Computed values

Task: estimate the r2SCAN result for VZnInF6 in #149 (spins alternating (10-11) planes).
Answer: mean atomic volume 16.1 Å3/atom

Q: What does r²SCAN+D3(BJ) give for MoTa3Se8 in #44 (+1% uniaxial strain along [100])?
A: The mean atomic volume is 21.9 Å3/atom.